Computed values

formula	system	theory	remark	E$_{seg}$ at the most stable site vs. the same site type in bulk CuAl$_{2}$ (negative if bound) [eV]
Ni substituting for Cu at the (101)[010] symmetric tilt grain boundary in θ-CuAl2	1.08 solute atoms per nm²	DFT (PBEsol)	not checked against measurements; a lower structure of the clean boundary exists	-0.10